Calculated properties

## cubic GaRuMnTa (space group F4̄3m, No. 216)
r²SCAN results
avg. Bader charge (Ta): 0.95 e
avg. Bader charge (Mn): 0.24 e
avg. Bader charge (Ru): -1.17 e
avg. Bader charge (Ga): -0.02 e

## tetragonal Mn₂Sr₃O₅Cl₂ (space group I4/mmm, No. 139)
r²SCAN+U results
avg. Bader charge (Sr): 1.61 e
avg. Bader charge (Mn): 1.74 e
avg. Bader charge (O): -1.33 e
avg. Bader charge (Cl): -0.82 e

## rhombohedral Mn₃MgBr₈ (space group R3̄m, No. 166)
r²SCAN+U+rVV10 results
avg. Bader charge (Mg): 1.71 e
avg. Bader charge (Mn): 1.35 e
avg. Bader charge (Br): -0.72 e

## monoclinic CN₃SO₂F₃ (space group P2₁/c, No. 14)
r²SCAN+rVV10 results
avg. Bader charge (C): 1.92 e
avg. Bader charge (N): -0.14 e
avg. Bader charge (S): 3.14 e
avg. Bader charge (O): -1.33 e
avg. Bader charge (F): -0.66 e